CrCsNa₂S₄ (I4̄2m) by r2SCAN+rVV10 shifted to the HSE06 gap => ordinary refractive index at 589 nm 2.52, n (E ∥ c, λ = 589 nm) 2.24
monoclinic samarium oxymolybdate by r2SCAN shifted to the HSE06 gap => b-axis refractive index at 589 nm 2.14, n (E ∥ c, λ = 589 nm) 2.19, refractive index n at 589 nm for polarisation normal to (100) 2.24
Cl₈CsTlZn₂ (R3̄) by r2SCAN+rVV10 shifted to the HSE06 gap => ordinary refractive index at 589 nm 1.95, n (E ∥ c, λ = 589 nm) 1.98
F₄InV (C2/c) by r2SCAN+U shifted to the HSE06 gap => index of refraction at 589 nm along a principal axis tilted 3° from a 1.88, b-axis refractive index at 589 nm 1.92, principal refractive index at 589 nm (axis nearly normal to the ab plane) 2.14
C₈H₁₃NO₇ (P1̄) by r2SCAN+rVV10 shifted to the HSE06 gap => n (λ = 589 nm, E at 42° to c) 1.49, index of refraction at 589 nm along a principal axis tilted 8° from a 1.64, refractive index at 589 nm for light polarized at 46° to b 1.80
Rb2PbTe3O12 (R-3m) by r2SCAN shifted to the HSE06 gap => ordinary refractive index at 589 nm 1.95, n (E ∥ c, λ = 589 nm) 1.94
Br₄CaPb (C2/m) by r2SCAN shifted to the HSE06 gap + SOC => principal refractive index at 589 nm (axis close to the bc-plane normal) 2.06, b-axis refractive index at 589 nm 2.15, n (λ = 589 nm, E at 9° to c) 2.17
Cd₂Na₂O₆Te (C2/m) by r2SCAN shifted to the HSE06 gap => principal refractive index at 589 nm (axis nearly normal to the ab plane) 1.79, b-axis refractive index at 589 nm 1.88, index of refraction at 589 nm along a principal axis tilted 4° from a 1.88
AgPdBr4 (C2/c) by r2SCAN+rVV10 shifted to the HSE06 gap => n (λ = 589 nm, E at 15° to c) 1.77, index of refraction at 589 nm along a principal axis tilted 48° from a 2.72, b-axis refractive index at 589 nm 3.02
Br₅KSn₂ (I4/mcm) by r2SCAN+rVV10 shifted to the HSE06 gap => ordinary refractive index at 589 nm 2.42, n (E ∥ c, λ = 589 nm) 2.30
MnTeCl6 (C2/m) by r2SCAN+U+rVV10 shifted to the HSE06 gap => b-axis refractive index at 589 nm 2.17, index of refraction at 589 nm along a principal axis tilted 5° from a 2.19, principal refractive index at 589 nm (axis nearly normal to the ab plane) 2.32
C₅H₁₂N₂O (C2/c) by r2SCAN+rVV10 shifted to the HSE06 gap => n (λ = 589 nm, E at 47° to c) 1.53, b-axis refractive index at 589 nm 1.66, index of refraction at 589 nm along a principal axis tilted 41° from a 1.68